{"formula": "5-atom Ag cluster on hydroxylated monoclinic HfO2(-111), with 2.3 terminal OH and 2.3 bridging OH per nm²", "case": "lowest heaped or upright form", "xc": "r²SCAN+rVV10", "shortest Ag-Ag distance within the cluster [Å]": 2.62, "shortest distance to a surface O atom [Å]": 2.25, "net Bader charge on the cluster [e]": 0.13, "net Hirshfeld spin moment on the cluster [μB]": 0.5, "adhesion energy against the free cluster frozen in this shape (positive if bound) [eV]": 3.09}